DFT results

Hg1 Te1 (space group P3221, no. 154)
functional: HSE06 with spin-orbit coupling where it matters, over all directions
electron effective mass: 0.27 m0
measured: Hg1 Te1 (F-43m): electron mass 0.029 m_e (5.1e+17 carriers per cm³, 300 K, at Fermi level, degenerate n-type, transverse magnetic field thermopower)

Bi2GeO5 (space group Cmc21)
functional: HSE06 with spin-orbit coupling where it matters
electron effective mass: 0.61 m0

beta-TeO3
functional: HSE06 with spin-orbit coupling where it matters, over all directions
electron effective mass: 0.51 m0

wurtzite CdS (space group P63mc, no. 186)
functional: HSE06 with spin-orbit coupling where it matters, over all directions
electron effective mass: 0.18 m0
measured: electron mass 0.2 m_e (at Γ)